Computed values

Task: estimate the PBE result for a (100)-oriented surface of ordered Mg$_{0.2}$Hg$_{0.8}$Te (space group I$\bar{4}$m2, tetragonal) (9.2 Å film).
Answer: electron affinity 3.95 eV